DFT results

| Compound | Symmetry | Functional | Remark | Result |
|---|---|---|---|---|
| bismuth magnesium iron oxide BiMg2FeO6 | R3, No. 146 | r2SCAN+U | - | single-crystal elastic constant C15 -6.4 GPa |
| NaFr2SbBr6 | Fm-3m, No. 225 | hybrid DFT (HSE06) | - | calculated E_g (direct) 3.41 eV; calculated electronic band gap E_g with SOC included 3.08 eV; calculated smallest same-k valence-to-conduction gap with SOC 3.31 eV |
| calcium gadolinium telluride CaGd2Te4 | P2/m, No. 10 | r2SCAN+rVV10 | - | electron effective mass along the b axis 0.29 m0; electron effective mass along [101] 0.31 m0; electron effective mass along [10−1] 2.5 m0 |
| lanthanum nickel copper silicide La2Ni3CuSi4 | P-4m2, No. 115 | DFT (r2SCAN) | - | average volume per atom 16.3 A^3/atom |
| thallium yttrium chromium chloride TlYCrCl6 | C2, No. 5 | r2SCAN+U+rVV10 | - | net magnetization 0.18 T |
| cobalt technetium fluoride CoTcF6 | R-3, No. 148 | r2SCAN+U | - | ab-plane hole mass 6.5 m0; effective mass of holes in the c direction 6.9 m0 |
| magnesium iridium silicide Mg3Ir2Si | Fd-3m, No. 227 | DFT (r2SCAN) | - | single-crystal elastic constant C11 219 GPa; single-crystal elastic constant C12 87.1 GPa; single-crystal elastic constant C44 74.3 GPa |
| PdIn6Ga2O8 | Fm-3m | DFT (r2SCAN) | - | 4s orbital population per Ga atom (occupied states) 0.5; Ga 4s-band center vs. VBM (occupied states) -6.76 eV; 4p orbital population per Ga atom (occupied states) 0.8; Ga 4p-band center vs. VBM (occupied states) -4.64 eV; 2p orbital population per O atom (occupied states) 4.9; O 2p-band center vs. VBM (occupied states) -3.76 eV |
| Ca2Ir2Zn3Ga intermetallic | Cm, No. 8 | DFT (r2SCAN) | - | single-crystal elastic constant C11 83.6 GPa; single-crystal elastic constant C12 41.5 GPa; single-crystal elastic constant C13 33.5 GPa; single-crystal elastic constant C22 133 GPa; single-crystal elastic constant C23 63.0 GPa; single-crystal elastic constant C33 61.0 GPa |
| ScFe2BP | I4mm | DFT (r2SCAN) | - | CIELAB lightness 76; CIELAB a* 1; CIE 1976 b* coordinate 1; CIE 1976 a,b chroma 2 |
| ScMoMn4 intermetallic | F-43m, No. 216 | DFT (r2SCAN) | - | Im ε_inter at ħω = 3 eV 18; Im ε_inter at ħω = 5 eV 9.2 |
| barium lanthanum plutonium oxide BaLaPuO6 | P-31c, No. 163 | r2SCAN shifted to the HSE06 gap | - | photon energy at which the direct absorption coefficient reaches 1 μm⁻¹ 3.28 eV; calculated excess of the optical onset over the energy gap 0.02 eV; photon energy at which the direct absorption coefficient reaches 10 μm⁻¹ 3.65 eV; optical absorption coefficient for vertical transitions at a wavelength of 589 nm 0.00 per μm; ideal solar conversion efficiency of a 0.5 micron thick PV cell without phonon-assisted absorption 2.3 % |
| zinc palladium oxide Zn2PdO4 | Imma, No. 74 | hybrid DFT (HSE06) | - | calculated E_g (direct) 1.97 eV; calculated electronic band gap E_g with SOC included 1.53 eV |
| Ca2Pd5Al2Sn intermetallic | P4/mbm, No. 127 | DFT (r2SCAN) | - | DOS at the Fermi level (SOC included) 0.42 per eV per atom |
| scandium gallium telluride Sc4GaTe3 | P2/c, No. 13 | DFT (r2SCAN) | - | maximum ρλ over the transport axes 33.1 ×10⁻¹⁶ Ω m² |
| HoDyGeCl2 | P3m1, No. 156 | hybrid DFT (HSE06) | 4f levels left out | calculated bandgap 0.36 eV |